Compound; System; Functional; Remark; Core-level Co 2p3/2 binding energy (from the Fermi level, calibrated to one measured line) [eV]
pristine Co(0001); "surface Co atom (bonded to H and 9 Co, and to S of the adsorbate; 0.2 Å above the adsorbate-free surface's top heavy atom) beside reacted MeSH (split into CH3S (on Co) and H (on Co)), coverage = 1.19/nm2"; PBEsol ΔSCF on r2SCAN+rVV10 geometries; "its lab check passed, but had no case like this; its calibration, in a metal, may not carry over; other products may be lower; about the mean of a spin-split line"; 778.20